DFT results

Compound & System & Theory & Remark & Result \\
\hline
V_O filled by one H in amorphous Ga-Zn-O, Ga:Zn = 1:5 & E$_F$ at the CBM, chemical potentials referenced to ½O$_2$ and ½H$_2$ & DD-PBE0 & a learned potential made the glass; not checked against measurements & formation energy standard deviation among defect sites, charge +1 0.43 eV \\
O vacancy filled by one H in amorphous InGaZnO$_4$ & E$_F$ at the CBM, chemical potentials referenced to ½O$_2$ and ½H$_2$ & HISS & a learned potential made the glass; not checked against measurements & formation energy standard deviation among defect sites, charge +1 0.38 eV \\
H_O (one H on an O site) in amorphous In-Ga-Zn oxide with In:Ga:Zn = 1:3:6 & E$_F$ at the CBM, chemical potentials referenced to ½O$_2$ and ½H$_2$ & HISS & a learned potential made the glass; not checked against measurements & formation energy standard deviation among defect sites, charge +1 0.40 eV \\
V_O filled by one H in amorphous In-Zn-O, In:Zn = 5:1 & E$_F$ at the CBM, chemical potentials referenced to ½O$_2$ and ½H$_2$ & HSE06 & a learned potential made the glass; not checked against measurements & formation energy standard deviation among defect sites, charge +1 0.30 eV \\
F_O defect in a-In-Zn-O (In/Zn = 1/2) & E$_F$ at the CBM, chemical potentials referenced to ½F$_2$ and ½O$_2$ & DD-PBE0 & a learned potential made the glass; not checked against measurements; the sites that gave a value needn't be typical; some sites trap no further electrons; some of its traps are shallow in r2SCAN, and may ionise in a larger cell & formation energy standard deviation among defect sites, charge -1 0.61 eV \\
H_O (one H on an O site) in amorphous In-Ga-Zn oxide with In:Ga:Zn = 2:1:2 & E$_F$ at the CBM, chemical potentials referenced to ½O$_2$ and ½H$_2$ & HSE06 (relaxed in HSE06) & a learned potential made the glass; not checked against measurements & formation energy standard deviation among defect sites, charge +1 0.34 eV \\